DFT results

According to PBEsol, the Ag5Au6Ge(001) surface (space group Immm, No. 71) (18.3 Å thick) has a surface energy γ of 1.16 J/m².

At the PBEsol level, the ZnHgCdSe3(010) surface (space group Cm, No. 8) (6.3 Å thick) shows a surface energy γ of 0.32 J/m².

According to PET-MAD-S 1.6 (machine-learned potential), the AgPt4(10-11) surface (space group R-3m, No. 166) (9.5 Å thick) has a surface energy γ of 1.75 J/m².

According to HSE03, the (110) surface of Hf2Pd2Au (space group Cmcm) (9.3 Å film) (remark: doubtful: it includes the strain energy of another functional's geometry) has a surface energy γ of 1.79 J/m².

At the SevenNet-0 (machine-learned potential) level, the (110) surface of Zr4AgZn (space group P4/mmm) (9.2 Å film) shows a surface energy γ of 1.36 J/m².

At the PBEsol level, the Mo3Tb2Si4(010) surface (space group P2_1/c, No. 14) (3.4 Å thick) shows a surface energy γ of 2.15 J/m².

At the optB88-vdW level, the PdRhLa2Ge4(110) surface (space group Amm2, No. 38) (4.6 Å thick) (remark: doubtful: it includes the strain energy of another functional's geometry) shows a surface energy γ of 1.22 J/m².

At the r²SCAN level, the Zn4AgSr5(110) surface (space group P4/mmm, No. 123) (8.1 Å thick) shows a surface energy γ of 0.60 J/m².

At the optB88-vdW level, the Nb3Zr2Hf2N7(001) surface (space group C2/m, No. 12) (14.0 Å thick) (remark: doubtful: it includes the strain energy of another functional's geometry) shows a surface energy γ of 2.33 J/m².

According to HSE06, the (100) surface of HfZrSn2S8 (space group I-4m2) (4.2 Å film) has a surface energy γ of 0.29 J/m².

According to r²SCAN, the Ni7Pt5(001) surface (space group C2/m, No. 12) (11.0 Å thick) (remark: doubtful) has a surface energy γ of 2.37 J/m².

According to HISS+SOC, the CoNb2(101) surface (space group I4/mcm, No. 140) (5.7 Å thick) (remark: doubtful: it includes the strain energy of another functional's geometry) has a surface energy γ of 2.94 J/m².

According to SG4, the Zn2OSe(110) surface (space group I-42d, No. 122) (7.2 Å thick) (remark: doubtful: it includes the strain energy of another functional's geometry) has a surface energy γ of 0.51 J/m².

At the SevenNet-l3i5 (machine-learned potential) level, the Pd2TeSe6(11-20) surface (space group P-31m, No. 162) (10.1 Å thick) shows a surface energy γ of 0.02 J/m².

According to HISS, the ordered W0.75Mo0.25N(110) surface (space group Pmn2_1, No. 31) (8.1 Å thick) (remark: doubtful: it includes the strain energy of another functional's geometry) has a surface energy γ of 1.58 J/m².

According to PBEsol, the (001) surface of NaRuBi2O6 (space group P21/c) (16.0 Å film) (remark: not the ground state) has a surface energy γ of 0.77 J/m².